- β-ZrF$_{4}$(100) with one added ZrF$_{4}$ unit, reaction Zr* + 4 F* + 4 Htfac(g) → Zr(tfac)4(g) + 4 HF(g) (tfac = trifluoroacetylacetonate) at the added Zr atom (originally bonded to 6 F), 1.54 nm² cell: RPBE//r2SCAN+rVV10 (remark: r2SCAN+rVV10 missed its lab check on which materials etch) energy of the overall reaction per atom removed 1.54 eV
- 6-fold site of α-AlF$_{3}$(01$\bar{1}$2), reaction Al* + 3 F* + 2 THF(g) → Al vacancy + AlF3(THF)2(g) at a top Al atom (originally bonded to 6 F), 1.92 nm² cell: r2SCAN+rVV10 (remark: not checked against measurements) energy of the overall reaction per atom removed 3.13 eV
- fluorinated rutile SnO2(110), with 9.3 F per nm², reaction Sn* + 4 F* + 2 CO(g) → Sn vacancy + SnF4(CO)2(g) at a top Sn atom (originally bonded to 5 O and 1 F), 1.29 nm² cell: r2SCAN+rVV10 (remark: not checked against measurements; sensitive to the slab's thickness) energy of the overall reaction per atom removed 5.33 eV
- β-ZrF4(-111), reaction Zr* + 4 F* + 3 H(Me2amd)(g) → Zr vacancy + ZrF(Me2amd)3(g) + 3 HF(g) (Me2amd = N,N'-dimethylacetamidinate) at a top Zr atom (originally bonded to 6 F), 1.80 nm² cell: RPBE//r2SCAN+rVV10 (remark: r2SCAN+rVV10 missed its lab check on which materials etch) energy of the overall reaction per atom removed 3.13 eV
- ZrO$_{2}$($\bar{1}$11) (monoclinic, fluorinated surface, 18.0 F/nm²), reaction Zr* + 4 F* + CH3OH(g) → Zr vacancy + ZrF3(OCH3)(g) + HF(g) at a top Zr atom (originally bonded to 6 F; already out on the surface, 6.4 Å from its lattice site), in a rebuilt form of the surface, 1.33 nm² cell: ωB97M-V//r2SCAN+rVV10 (remark: r2SCAN+rVV10 missed its lab check on which materials etch; the surface has many rebuilt forms, and lower ones may exist; the surface is metastable, as it has a lower form) energy of the overall reaction per atom removed 2.89 eV
- PbF$_{2}$ in its bulk form in Fm-3m, etch reaction PbF2(s) + 2 HCOOH(g) → Pb(HCOO)2(g) + 2 HF(g): r2SCAN+rVV10 energy of the overall reaction per atom removed 2.10 eV
- α-phase PdCl$_{2}$(110), reaction Pd* + 2 Cl* + CH3OH(g) → Pd vacancy + PdCl(OCH3)(g) + HCl(g) at a top Pd atom (originally bonded to 4 Cl), 1.55 nm² cell: RPBE//r2SCAN+rVV10 (remark: r2SCAN+rVV10 missed its lab check on which materials etch) energy of the overall reaction per atom removed 2.82 eV
- CuO in its bulk form in P21/c, etch reaction CuO(s) + 2 Hacnac(g) → Cu(acnac)2(g) + H2O(g) (acnac = 4-iminopent-2-en-2-olate): rev-vdW-DF2//r2SCAN+rVV10 (remark: only r2SCAN+rVV10 has a lab check's verdict; r2SCAN+rVV10 distorts this crystal's cell) energy of the overall reaction per atom removed 0.07 eV
- fluorinated β-Ga$_{2}$O$_{3}$(010) with 11.6 F/nm², reaction Ga* + 3 F* + NH3(g) → Ga vacancy + GaF2(NH2)(g) + HF(g) at a top Ga atom (originally bonded to 3 F and 2 O), 1.37 nm² cell: ωB97M-V//r2SCAN+rVV10 (remark: r2SCAN+rVV10 missed its lab check on which materials etch; the surface is metastable, as it has a lower form) energy of the overall reaction per atom removed 5.12 eV
- fluorinated anatase TiO2(101), with 10.3 F per nm², reaction Ti* + 4 F* + 2 SiH4(g) → Ti vacancy + TiH2F2(g) + 2 SiH3F(g) at a top Ti atom (originally bonded to 4 O and 2 F), 1.16 nm² cell: RPBE//r2SCAN+rVV10 (remark: r2SCAN+rVV10 missed its lab check on which materials etch) energy of the overall reaction per atom removed 3.27 eV
- (111)-oriented bixbyite Y$_{2}$O$_{3}$ with a clean surface, reaction Y* + 3 HCl(g) + 2 THF(g) → Y vacancy holding 3 H + YCl3(THF)2(g) at a top Y atom (originally bonded to 5 O), 1.94 nm² cell: RPBE//r2SCAN+rVV10 (remark: not checked against measurements) energy of the overall reaction per atom removed -2.43 eV
- BaF$_{2}$(111) facet, reaction Ba* + 2 F* + 2 HCl(g) → Ba vacancy + BaCl2(g) + 2 HF(g) at a top Ba atom (originally bonded to 7 F), 1.48 nm² cell: r2SCAN+rVV10 (remark: this method missed its lab check on which materials etch) energy of the overall reaction per atom removed 5.50 eV
- LaCl$_{3}$ in its bulk form in P63/m, etch reaction LaCl3(s) + HCOOH(g) → LaCl2(HCOO)(g) + HCl(g): ωB97M-V//r2SCAN+rVV10 (remark: only r2SCAN+rVV10 has a lab check's verdict) energy of the overall reaction per atom removed 3.52 eV
- CaF$_{2}$(111) facet, reaction Ca* + 2 F* + 2 H(Me2amd)(g) → Ca vacancy + Ca(Me2amd)2(g) + 2 HF(g) (Me2amd = N,N'-dimethylacetamidinate) at a top Ca atom (originally bonded to 7 F), 1.52 nm² cell: rev-vdW-DF2//r2SCAN+rVV10 (remark: r2SCAN+rVV10 missed its lab check on which materials etch) energy of the overall reaction per atom removed 6.64 eV
- amorphous GaF3, reaction Ga* + 3 F* + 3 H(Me2amd)(g) → Ga vacancy + Ga(Me2amd)3(g) + 3 HF(g) (Me2amd = N,N'-dimethylacetamidinate) at a top Ga atom (originally bonded to 5 F), 1.39 nm² cell: rev-vdW-DF2//r2SCAN+rVV10 (remark: r2SCAN+rVV10 missed its lab check on which materials etch; one site of one small amorphous model) energy of the overall reaction per atom removed 2.56 eV
- ZnF$_{2}$(110) facet, reaction Zn* + 2 F* + CH3COOH(g) → Zn vacancy + ZnF(CH3COO)(g) + HF(g) at a top Zn atom (originally bonded to 5 F), 1.65 nm² cell: RPBE//r2SCAN+rVV10 (remark: r2SCAN+rVV10 missed its lab check on which materials etch) energy of the overall reaction per atom removed 1.78 eV